First-principles data

[harmonic transition-state theory on optB88-vdW//rev-vdW-DF2] c-[C(CHCH)CH(O)CHCHCH]* + O* → c-[C(CHC)CH(O)CHCHCH]* + OH* on Rh(100) (remark: the same calculation in rev-vdW-DF2 missed its lab check on barriers): log10 of the forward rate constant in s⁻¹ (200 °C, per site at unit coverages) = 4.8, log10 of the forward rate constant in s⁻¹ (300 °C, per site at unit coverages) = 6.1, log10 of the forward rate constant in s⁻¹ (400 °C, per site at unit coverages) = 7.1, log10 of the backward rate constant in s⁻¹ (300 °C, per site at unit coverages) = 6.3
[harmonic transition-state theory on RPBE//rev-vdW-DF2] loss of one H atom from adsorbed (CH₃)₂NNH₂ to the Ru(0001) surface, leaving CH₃N(CH₂)NH₂* and H*, at a CH₂CHCHCH₂ precoverage of 2.0 per nm², 1.02 nm² of surface per periodic cell (remark: may be too fast, as any rise to the separated fragments isn't counted; the reactant is unbound in this method, so this means little): log10 of the forward rate constant in s⁻¹ (200 °C) = 6.0, log10 of the forward rate constant in s⁻¹ (300 °C) = 7.2, log10 of the forward rate constant in s⁻¹ (400 °C) = 8.0
[harmonic transition-state theory on r2SCAN+rVV10//rev-vdW-DF2] reaction MoOCl₄* → MoOCl₃* + Cl* on Si-terminated tetragonal MoSi₂(112) precovered with 3.2 N(CH₃)₂ per nm², 1.24 nm² of surface per periodic cell (remark: the same calculation in rev-vdW-DF2 missed its lab check on clean surfaces' barriers; the barrier may be too high, as the path starts above the reactants' lowest state; the surface itself rearranges; may be too fast, as any rise to the separated fragments isn't counted): log10 of the forward rate constant in s⁻¹ (200 °C) = 7.1, log10 of the forward rate constant in s⁻¹ (300 °C) = 7.9, log10 of the forward rate constant in s⁻¹ (400 °C) = 8.4, log10 of the reaction probability per collision from the gas (300 °C, if the layer doesn't block it) = 0.0
[harmonic transition-state theory on optB88-vdW//rev-vdW-DF2] reaction Ti(CH3)Cl3* → TiCl3* + CH3* on Al-terminated γ-TiAl(110) precovered with 3.7 CH3CH(CH2)CH3 per nm², 1.37 nm² of surface per periodic cell (remark: the same calculation in rev-vdW-DF2 missed its lab check on clean surfaces' barriers; the layer rearranges into a higher form than its reference, and a lower one may exist; the saddle has no imaginary mode on a rigid slab; may include a further rebuilding of the surface; may be too fast, as any rise to the separated fragments isn't counted): log10 of the forward rate constant in s⁻¹ (200 °C) = 6.6, log10 of the forward rate constant in s⁻¹ (300 °C) = 7.8, log10 of the forward rate constant in s⁻¹ (400 °C) = 8.6
[harmonic transition-state theory on r2SCAN+rVV10//rev-vdW-DF2] the reaction SiI3N(C(CH3)(NCH3))(CH3)* → Me-amd* + SiI3* on Ni/Si-terminated NiSi(010) (axes b < a < c), Me-amd: N,N'-dimethylacetamidinate (remark: the same calculation in rev-vdW-DF2 missed its lab check on barriers; a lower, chelated state may have been missed; the path may rise further; only an estimate, as no saddle converged; further bonds break past the saddle): log10 of the forward rate constant in s⁻¹ (200 °C) = 7.4, log10 of the forward rate constant in s⁻¹ (300 °C) = 8.3, log10 of the forward rate constant in s⁻¹ (400 °C) = 8.9
[harmonic transition-state theory on r2SCAN+rVV10//rev-vdW-DF2] reaction Ir(EtCp)(cod)* + O* → Ir(cyclo[CH2CH2CHCHCH2CHCHCH])(EtCp)* + OH* on Ir(100), cod: 1,5-cyclooctadiene (remark: the same calculation in rev-vdW-DF2 missed its lab check on barriers): log10 of the forward rate constant in s⁻¹ (200 °C, per site at unit coverages) = 3.6, log10 of the forward rate constant in s⁻¹ (300 °C, per site at unit coverages) = 5.2, log10 of the forward rate constant in s⁻¹ (400 °C, per site at unit coverages) = 6.4
[harmonic transition-state theory on RPBE//rev-vdW-DF2] N(CH₃)₃* → CH₃N(CH₂)CH₃* + H* on η2-CuAl(001) (Al/Cu-terminated, axis convention b < c < a): log10 of the forward rate constant in s⁻¹ (200 °C) = -3.3, log10 of the forward rate constant in s⁻¹ (300 °C) = -0.6, log10 of the forward rate constant in s⁻¹ (400 °C) = 1.4, log10 of the backward rate constant in s⁻¹ (300 °C, per site at unit coverages) = -0.3, log10 of the reaction probability per collision from the gas (300 °C) = -14.6
[harmonic transition-state theory on rev-vdW-DF2] reaction cyclo[CH(SiH)CHCHCHCH]* → (Cp)* + SiH* on Co/Si-terminated CoSi₂(110) (remark: this method missed its lab check on barriers): log10 of the forward rate constant in s⁻¹ (200 °C) = 7.8, log10 of the forward rate constant in s⁻¹ (300 °C) = 8.9, log10 of the forward rate constant in s⁻¹ (400 °C) = 9.7, log10 of the backward rate constant in s⁻¹ (300 °C, per site at unit coverages) = 4.8
[harmonic transition-state theory on r2SCAN+rVV10//rev-vdW-DF2] reaction Si3H8* → SiH3SiH2SiH2* + H* on Si-terminated IrSi(011) (axes b < a < c) precovered with 2.5 CH2CHCH2 per nm², 1.57 nm² of surface per periodic cell (remark: the same calculation in rev-vdW-DF2 missed its lab check on clean surfaces' barriers; it may split as it lands; the saddle has no imaginary mode on a rigid slab; the layer rearranges into a higher form than its reference, and a lower one may exist; the saddle is mainly another motion than the bond's breaking): log10 of the forward rate constant in s⁻¹ (200 °C) = 5.9, log10 of the forward rate constant in s⁻¹ (300 °C) = 7.1, log10 of the forward rate constant in s⁻¹ (400 °C) = 7.9
[harmonic transition-state theory on optB88-vdW//rev-vdW-DF2] the reaction SiN(CH3)2* → N(CH3)2* + Si* on Ru/Si-terminated CsCl-type RuSi(110) precovered with 14.4 Si per nm², 0.97 nm² cell (remark: the same calculation in rev-vdW-DF2 missed its lab check on clean surfaces' barriers; the surface itself rearranges): log10 of the forward rate constant in s⁻¹ (200 °C) = 1.5, log10 of the forward rate constant in s⁻¹ (300 °C) = 3.4, log10 of the forward rate constant in s⁻¹ (400 °C) = 4.7
[harmonic transition-state theory on optB88-vdW//rev-vdW-DF2] the reaction SiH3Cl* → SiH3* + Cl* on Co/Si-terminated CoSi(100) precovered with 1.9 (Cp) per nm², 1.56 nm² cell (remark: the same calculation in rev-vdW-DF2 missed its lab check on clean surfaces' barriers; it may split as it lands; the barrier may be too high, as the path starts above the reactants' lowest state): log10 of the forward rate constant in s⁻¹ (200 °C) = 7.0, log10 of the forward rate constant in s⁻¹ (300 °C) = 8.0, log10 of the forward rate constant in s⁻¹ (400 °C) = 8.7
[harmonic transition-state theory on r2SCAN+rVV10//rev-vdW-DF2] dissociation of MoO₂(acac)2* into MoO(acac)2* and O* on Mo(110) predosed with 14.3 Al per nm², 1.75 nm² cell, acac: acetylacetonate (remark: the same calculation in rev-vdW-DF2 missed its lab check on clean surfaces' barriers; no saddle, as the path falls straight to the products; may be too fast, as any rise to the separated fragments isn't counted): log10 of the forward rate constant in s⁻¹ (200 °C) = 13.0, log10 of the forward rate constant in s⁻¹ (300 °C) = 13.1, log10 of the forward rate constant in s⁻¹ (400 °C) = 13.1, log10 of the reaction probability per collision from the gas (300 °C) = 0.0
[harmonic transition-state theory on r2SCAN+rVV10//rev-vdW-DF2] CCHCC(ads) → CCHC(ads) + C(ads) on HfSi(210) with Si termination, indexed with axes b < c < a (remark: the same calculation in rev-vdW-DF2 missed its lab check on barriers): log10 of the forward rate constant in s⁻¹ (200 °C) = -0.7, log10 of the forward rate constant in s⁻¹ (300 °C) = 1.7, log10 of the forward rate constant in s⁻¹ (400 °C) = 3.4
[harmonic transition-state theory on optB88-vdW//rev-vdW-DF2] reaction Cu(hfac)(cod)* → Cu(hfac)* + cod* on Al/Cu-terminated θ-CuAl2(101), cod: 1,5-cyclooctadiene, hfac: hexafluoroacetylacetonate (remark: the same calculation in rev-vdW-DF2 missed its lab check on barriers; it probably has a faster way to split): log10 of the forward rate constant in s⁻¹ (200 °C) = 9.7, log10 of the forward rate constant in s⁻¹ (300 °C) = 10.4, log10 of the forward rate constant in s⁻¹ (400 °C) = 10.9, log10 of the backward rate constant in s⁻¹ (300 °C, per site at unit coverages) = 6.5, log10 of the reaction probability per collision from the gas (300 °C) = 0.0
[harmonic transition-state theory on optB88-vdW//rev-vdW-DF2] Langmuir–Hinshelwood reaction between Al(CH₃CH(CH₂)CH₃)3* and RuCl₂(CO)₃* yielding Al(CH₃CH(CH₂)CH₃)3Cl* and RuCl(CO)₃* on the Al/Ru-terminated RuAl(110) slab (remark: the same calculation in rev-vdW-DF2 missed its lab check on barriers; close to its periodic image, so may depend on the cell's size; a much lower path may exist; only an estimate, as no saddle converged): log10 of the forward rate constant in s⁻¹ (200 °C, per site at unit coverages) = -18.3, log10 of the forward rate constant in s⁻¹ (300 °C, per site at unit coverages) = -12.7, log10 of the forward rate constant in s⁻¹ (400 °C, per site at unit coverages) = -8.8, log10 of the backward rate constant in s⁻¹ (300 °C, per site at unit coverages) = -12.0
[harmonic transition-state theory on rev-vdW-DF2] bond scission step AlI₃* → AlI₂* + I* on the Al/Rh-terminated (110) facet of RhAl at an initial coverage of 11.9 F* per nm², 1.01 nm² of surface per periodic cell (remark: this method missed its lab check on clean surfaces' barriers; the surface itself rearranges; the layer rearranges into a lower form than its reference; an adsorbed state may be short-lived; it may split as it lands; the layer has a lower arrangement that the search missed; the saddle has no imaginary mode on a rigid slab; counts from the reactant's rearranged layer; may include a further rebuilding of the surface; may be too fast, as any rise to the separated fragments isn't counted): log10 of the forward rate constant in s⁻¹ (200 °C) = 11.6, log10 of the forward rate constant in s⁻¹ (300 °C) = 11.8, log10 of the forward rate constant in s⁻¹ (400 °C) = 11.9
[harmonic transition-state theory on optB88-vdW//rev-vdW-DF2] dissociation of adsorbed SiCl₃F into adsorbed SiCl₃ and F on Si/Ti-terminated C54 TiSi₂(131) (a < b < c setting) (remark: the same calculation in rev-vdW-DF2 missed its lab check on barriers; the path may rise further; only an estimate, as no saddle converged; further bonds break past the saddle): log10 of the forward rate constant in s⁻¹ (200 °C) = 10.9, log10 of the forward rate constant in s⁻¹ (300 °C) = 11.1, log10 of the forward rate constant in s⁻¹ (400 °C) = 11.3, log10 of the backward rate constant in s⁻¹ (300 °C, per site at unit coverages) = -7.2, log10 of the reaction probability per collision from the gas (300 °C) = 0.0
[harmonic transition-state theory on rev-vdW-DF2] cleavage of AlFI₃* into AlI₃* + F* on a D0₂₃ ZrAl₃(110) slab terminated by Al (remark: this method missed its lab check on barriers; DFT didn't follow the whole path): log10 of the forward rate constant in s⁻¹ (200 °C) = 5.8, log10 of the forward rate constant in s⁻¹ (300 °C) = 7.0, log10 of the forward rate constant in s⁻¹ (400 °C) = 7.9, log10 of the backward rate constant in s⁻¹ (300 °C, per site at unit coverages) = 0.0
[harmonic transition-state theory on RPBE//rev-vdW-DF2] reaction SiF* → F* + Si* on Si-terminated tetragonal WSi2(112) precovered with 12.1 O per nm², 1.24 nm² of surface per periodic cell (remark: the surface itself rearranges; the layer rearranges into a higher form than its reference, and a lower one may exist; an adsorbed state may be short-lived; may include a further rebuilding of the surface): log10 of the forward rate constant in s⁻¹ (200 °C) = 6.3, log10 of the forward rate constant in s⁻¹ (300 °C) = 7.4, log10 of the forward rate constant in s⁻¹ (400 °C) = 8.2
[harmonic transition-state theory on RPBE//rev-vdW-DF2] TaN(10-11) surface reaction Ta(NH)F₅* → Ta(NH)F₄* + F* (ε phase, N-terminated slab): log10 of the forward rate constant in s⁻¹ (200 °C) = 12.9, log10 of the forward rate constant in s⁻¹ (300 °C) = 12.9, log10 of the forward rate constant in s⁻¹ (400 °C) = 12.9, log10 of the backward rate constant in s⁻¹ (300 °C, per site at unit coverages) = -0.8
[harmonic transition-state theory on rev-vdW-DF2] the reaction ScCp2Cl* → ScCpCl* + (Cp)* on Al/Sc-terminated Al3Sc(111) precovered with 15.3 Al per nm², 2.03 nm² cell (remark: this method missed its lab check on clean surfaces' barriers; the surface itself rearranges; the layer rearranges into a higher form than its reference, and a lower one may exist; only an estimate, as no saddle converged; may be too fast, as any rise to the separated fragments isn't counted; DFT didn't follow the whole path): log10 of the forward rate constant in s⁻¹ (200 °C) = 1.2, log10 of the forward rate constant in s⁻¹ (300 °C) = 3.2, log10 of the forward rate constant in s⁻¹ (400 °C) = 4.7, log10 of the reaction probability per collision from the gas (300 °C) = -0.3
[harmonic transition-state theory on optB88-vdW//rev-vdW-DF2] reaction Al(CH3)* → Al* + CH3* on Al-terminated Al3Ti(110) precovered with 5.7 Al(CH3) per nm², 1.4 nm² of surface per periodic cell (remark: the same calculation in rev-vdW-DF2 missed its lab check on clean surfaces' barriers; the layer has a lower arrangement that the search missed; the barrier may be too high, as the path starts above the reactants' lowest state; the saddle has no imaginary mode on a rigid slab; the search may have missed a lower arrangement of the layer): log10 of the forward rate constant in s⁻¹ (200 °C) = 5.2, log10 of the forward rate constant in s⁻¹ (300 °C) = 6.4, log10 of the forward rate constant in s⁻¹ (400 °C) = 7.2
[harmonic transition-state theory on r2SCAN+rVV10//rev-vdW-DF2] bond scission of adsorbed CH₃N(CH₃)CH₂CH₂NCH that gives CH₃N(CH₃)CH₂CH₂N* and CH* on the Al-terminated (10-11) surface of Ni₂Al₃ (remark: the same calculation in rev-vdW-DF2 missed its lab check on barriers): log10 of the forward rate constant in s⁻¹ (200 °C) = -0.7, log10 of the forward rate constant in s⁻¹ (300 °C) = 1.8, log10 of the forward rate constant in s⁻¹ (400 °C) = 3.5, log10 of the backward rate constant in s⁻¹ (300 °C, per site at unit coverages) = -13.3